[r2SCAN+rVV10] clean anatase-TiO2(101), reaction AlMe2(OiPr) → AlMe(OiPr)* + Me* (dissociative adsorption), slab area 1.16 nm² per cell: TS bond length of the new Al-O bond = 1.74 Å, TS bond length of the new C-Ti bond = 2.13 Å, TS bond length of the scissile Al-C bond = 3.01 Å